formula  symmetry  case  method  remark  net magnetization [Bohr magnetons per atom]  observed
Ba$_2$MnHgS$_4$  #123  spins ferromagnetic  DFT (PBE)  -  0.53  -
EuIr2As2  P3221  -  PBE+U  -  1.40  -
rock-salt CrN  #225  -  LAK  not the ground state  1.49  -
fcc Ni  -  -  PBE+SOC  -  0.64  saturation moment per atom = 0.606 μB (extrapolated to 0 K)
RuCo  #156  -  r2SCAN+rVV10  -  0.79  -
MgAgAs-type ErNiSb  -  -  r2SCAN meta-GGA  -  1.00  -
MoRu$_2$Co  #187  -  LAK  -  0.59  -
Pb2CrN2  I4/mmm  -  DFT-LDA  -  0.00  -
La2FeP2Se  P-6m2  -  DFT-LDA  -  0.67  -
MnZrO$_3$  #148  -  MS2  -  0.00  -
CrVS$_4$  #187  -  PBE+D3(BJ)  -  0.11  -
FeCrSiGe  P21  -  WC  -  0.30  -